Simulation summary

According to r2SCAN+rVV10, the AgSi2P3(100) surface (Cmc2_1, #36) has a surface energy γ of 0.86 J m-2.